Simulation summary

Formula	Symmetry	System	Functional	Electron affinity [eV]
BeZnS2	Pmn21	(0 1 0) surface, 7.2-Å-thick slab	WC	3.0
spodumene (LiAlSi2O6)	-	(0 0 1) surface, 9.8-Å-thick slab	r2SCAN+D3(BJ)	2.6